Within G0W0@r2SCAN, Ga2SnTe (I-42d) (start: r²SCAN) is found to have a smallest vertical quasi-particle gap at the G₀W₀ level with an r²SCAN reference of 0.52 eV and an E_g,dir − E_g (G0W0 on r2SCAN) of 0.00 eV.

Experiment gives CdSnP2 (I-42d) a band gap of 1.2 eV. Within G0W0@r2SCAN, chalcopyrite CdSnP2 (start: r²SCAN) is found to have a smallest vertical quasi-particle gap at the G₀W₀ level with an r²SCAN reference of 1.35 eV and an E_g,dir − E_g (G0W0 on r2SCAN) of 0.00 eV.

In2Si2O7 (C2/m) (start: r²SCAN) was studied in G0W0@r2SCAN, where its smallest vertical quasi-particle gap at the G₀W₀ level with an r²SCAN reference equals 5.77 eV and its E_g,dir − E_g (G0W0 on r2SCAN) equals 0.07 eV.

Within G0W0@r2SCAN, Bi2TeS2 (R3m) (start: r²SCAN) is found to have a smallest vertical quasi-particle gap at the G₀W₀ level with an r²SCAN reference of 1.17 eV and an E_g,dir − E_g (G0W0 on r2SCAN) of 0.00 eV.

ZrSnO4 (P2/c) (start: r²SCAN) was studied in G0W0@r2SCAN, where its smallest vertical quasi-particle gap at the G₀W₀ level with an r²SCAN reference equals 5.79 eV and its E_g,dir − E_g (G0W0 on r2SCAN) equals 0.09 eV.

Measurements on Bi2Te2Se (R-3m) find a band gap of 0.3 eV (n-type). Bi2Te2Se (R-3m) (start: r²SCAN) was studied in G0W0@r2SCAN, where its smallest vertical quasi-particle gap at the G₀W₀ level with an r²SCAN reference equals 0.44 eV and its E_g,dir − E_g (G0W0 on r2SCAN) equals 0.00 eV.

Within G0W0@r2SCAN, InSbTe3 (R3m) (start: r²SCAN) is found to have a smallest vertical quasi-particle gap at the G₀W₀ level with an r²SCAN reference of 0.88 eV and an E_g,dir − E_g (G0W0 on r2SCAN) of 0.60 eV.

TaSbO5 (C2/c) (start: r²SCAN) was studied in G0W0@r2SCAN, where its smallest vertical quasi-particle gap at the G₀W₀ level with an r²SCAN reference equals 5.20 eV and its E_g,dir − E_g (G0W0 on r2SCAN) equals 0.35 eV.